{"compound": "Mn2Fe3", "space_group": "C2/m", "method": "SevenNet-0 (machine-learned potential)", "arithmetic mean of the Voigt and Reuss shear moduli [GPa]": 93.67, "E_Hill [GPa]": 252.6, "ν (Hill average)": 0.348, "polycrystalline P-wave velocity [km s⁻¹]": 6.795, "transverse sound velocity vt of the polycrystalline aggregate [km s⁻¹]": 3.280, "Debye temperature from elastic constants [K]": 500.0}
{"compound": "ordered In0.5Al0.5Sb0.5As0.5(11-20)", "space_group": "P3m1", "system": "19.7 Å film", "method": "PET-MAD-S 1.6 (machine-learned potential)", "surface energy per unit area [J/m^2]": 0.5}
{"compound": "ferroelectric lithium niobate(11-20)", "space_group": "R3c", "system": "7.7 Å film", "method": "PBEsol", "EA [eV]": 4.3, "measured": "LiNbO3 (R3c): electron affinity = 1.5 eV"}
{"compound": "zirconia (ZrO2)", "system": "(010) slab, about 8 Å thick, with W for the outermost Zr", "method": "PBEsol", "calculated bandgap energy [eV]": 1.4}
{"compound": "m-hafnium oxide(010)", "system": "5.2 Å film", "method": "PBE", "calculated bandgap energy [eV]": 2.3, "measured": "bulk HfO2 (monoclinic, P21/c): band gap = 6.0 eV (approximate)"}
{"compound": "Si3Ge2Sn", "space_group": "P3m1", "method": "HSEsol", "calculated widest gap in the density of states around EF [eV]": 0.615, "calculated electronic gap between occupied and empty levels [eV]": 0.615}
{"compound": "Al2GaP2As(11-20)", "space_group": "P3m1", "system": "5.9 Å film", "method": "LDA", "calculated direct band gap [eV]": 0.460}
{"compound": "spinel zinc orthostannate", "method": "PBEsol", "arithmetic mean of the Voigt and Reuss shear moduli [GPa]": 48.31, "E_Hill [GPa]": 132.2, "elastic constant C11 [GPa]": 201.2, "elastic constant C12 [GPa]": 150.0, "elastic constant C44 [GPa]": 73.83, "ν (Hill average)": 0.368}